First-principles data

Calculations on β-quartz SiO₂ (+0.5% [0001] uniaxial strain) with WC yield a strain energy of 0.109 meV atom⁻¹ and a uniaxial stress (tension positive) of 0.510 GPa.
With SevenNet-0 (machine-learned potential), we obtain for Li₂HfWO₆ (R3) (+2.4% [0001] uniaxial strain) a strain energy of 3.229 meV atom⁻¹ and a uniaxial stress (tension positive) of 3.939 GPa.
With optB88-vdW, we obtain for TlGaSeTe (R3m) (+1.2% shear strain between [1-100] and [0001]) (remark: doubtful: it includes the strain energy of another functional's geometry) a strain energy of 0.195 meV atom⁻¹.
With PBEsol, we obtain for cooperite (PtS) (+1% (001) biaxial strain) a strain energy of 1.736 meV atom⁻¹ and a ⟨σ_∥⟩ (tension positive) of 1.575 GPa.
Calculations on a freestanding sheet of In₆TeS₅ (+1.5% uniaxial strain along the shortest lattice vector, other dimensions fixed) with SevenNet-0 (machine-learned potential) yield a strain energy of 0.923 meV atom⁻¹ and a σ_2D (uniaxial, tensile positive) of 0.565 N/m.
With LDA, we obtain for BiSbTe₃ (R3m) (+1.5% [112̄0] uniaxial strain) a strain energy of 1.179 meV atom⁻¹ and a uniaxial stress (tension positive) of 0.760 GPa.
With PBE+D3(BJ), we obtain for Nb3ReS4Se4 (P3m1) (+2% biaxial strain in the (0001) plane) a strain energy of 9.351 meV atom⁻¹ and a ⟨σ_∥⟩ (tension positive) of 4.017 GPa.
With PBEsol, we obtain for IrAgCuAl₉ (P4mm) (+1.5% (001) biaxial strain) (remark: doubtful) a strain energy of 3.353 meV atom⁻¹.
Calculations on a freestanding sheet of InSe (uniaxially strained in-plane by +1.6%, normal to a shortest lattice vector) with SevenNet-0 (machine-learned potential) yield a strain energy of 0.972 meV atom⁻¹ and a σ_2D (uniaxial, tensile positive) of 0.549 N/m.
Calculations on Ga₅P₂AsSb₂ (Cm) (-4.5% [001] uniaxial strain, lateral dimensions fixed) with PBEsol yield a strain energy of 22.11 meV atom⁻¹ and a uniaxial stress (tension positive) of -6.622 GPa.
With PBEsol, we obtain for ordered Sn₀.₂₅Si₀.₇₅ (R3m) ((0001)-plane biaxial strain: +1.5%, cell clamped out of plane) a strain energy of 5.383 meV atom⁻¹ and a ⟨σ_∥⟩ (tension positive) of 2.410 GPa.
Calculations on BeFeNi₂ (P4/mmm) (+0.75% (001) biaxial strain) with PET-OMat-S (machine-learned potential) yield a strain energy of 0.818 meV atom⁻¹ and a ⟨σ_∥⟩ (tension positive) of 1.713 GPa.
With GFN1-xTB (tight binding), we obtain for GeBi4Te7 (P-3m1) (+3% biaxial strain in the (0001) plane) a strain energy of 7.799 meV atom⁻¹ and a ⟨σ_∥⟩ (tension positive) of 1.412 GPa.
Calculations on CsSnBrI₂ perovskite (P4/mmm) (-0.75% (001) biaxial strain) with rev-vdW-DF2 (remark: doubtful) yield a strain energy of 0.747 meV atom⁻¹.
With PET-OMat-S (machine-learned potential), we obtain for PbHfO₃ (P4mm) (+0.8% [001] uniaxial strain) a strain energy of 0.383 meV atom⁻¹ and a uniaxial stress (tension positive) of 1.024 GPa.
With LDA, we obtain for KHF₂ (I4/mcm) (+0.75% [100] uniaxial strain) a strain energy of 0.024 meV atom⁻¹ and a uniaxial stress (tension positive) of 0.352 GPa.
Calculations on Cs₂HgO₂ (I4/mmm) (-2% (001) biaxial strain) with PBEsol yield a strain energy of 2.323 meV atom⁻¹ and a ⟨σ_∥⟩ (tension positive) of -0.661 GPa.
Calculations on BaTiO3 (Amm2) (-1.5% biaxial strain in the (010) plane) with PET-OMat-S+D3(BJ) (machine-learned potential) yield a strain energy of 5.894 meV atom⁻¹ and a ⟨σ_∥⟩ (tension positive) of -4.974 GPa.
Calculations on Sn5Ge11 (Pm) (+1.6% biaxial strain in the (001) plane) with r2SCAN yield a strain energy of 5.299 meV atom⁻¹ and a ⟨σ_∥⟩ (tension positive) of 2.092 GPa.
Calculations on Cd2Ta2O7 (Fd-3m) (+4.5% biaxial strain in the (110) plane, other dimensions held) with PBEsol yield a strain energy of 55.75 meV atom⁻¹ and a ⟨σ_∥⟩ (tension positive) of 14.48 GPa.
With GFN1-xTB (tight binding), we obtain for InGa₅P₅As (P3m1) (+2% [0001] uniaxial strain, lateral dimensions fixed) a strain energy of 3.788 meV atom⁻¹ and a uniaxial stress (tension positive) of 2.583 GPa.
Calculations on ordered Zr₀.₅Ti₀.₅O₂ (Pmn2₁) (-0.8% (010) biaxial strain) with rigid-ion Morse (force field) yield a strain energy of 1.329 meV atom⁻¹ and a ⟨σ_∥⟩ (tension positive) of -1.390 GPa.
With revPBE, we obtain for Li₂HfMoO₆ (R3) (+1.6% (0001) biaxial strain) a strain energy of 5.014 meV atom⁻¹ and a ⟨σ_∥⟩ (tension positive) of 3.976 GPa.
With PBEsol, we obtain for a freestanding sheet of NaNbCl₆ (in-plane ε_xx = ε_yy = +3%) (remark: doubtful) a strain energy of 1.829 meV atom⁻¹.